Calculations on tetragonal SrGaAlSe4 (P4/nbm) with r2SCAN+rVV10 yield a one-dimensional r.m.s. amplitude of vibration of strontium atoms at 0 K of 0.048 angstrom, a one-dimensional r.m.s. amplitude of vibration of gallium atoms at 0 K of 0.044 angstrom, a one-dimensional r.m.s. amplitude of vibration of aluminum atoms at 0 K of 0.052 angstrom and a one-dimensional r.m.s. amplitude of vibration of selenium atoms at 0 K of 0.044 angstrom. With r²SCAN, we obtain for monoclinic Cr2ZrS4 (C2/m) a one-dimensional r.m.s. amplitude of vibration of chromium atoms at 0 K of 0.043 angstrom, a one-dimensional r.m.s. amplitude of vibration of zirconium atoms at 0 K of 0.038 angstrom and a one-dimensional r.m.s. amplitude of vibration of sulfur atoms at 0 K of 0.049 angstrom.